formula, case, functional, remark, segregation energy relative to an interstitial site in bulk Cu (negative = favorable segregation) [eV]
H at the fcc Cu Σ17(410)[001] symmetric tilt grain boundary, "interstitial site of lowest energy, 1 impurity atom per 0.79 nm²", r²SCAN, this method missed its lab check, -0.27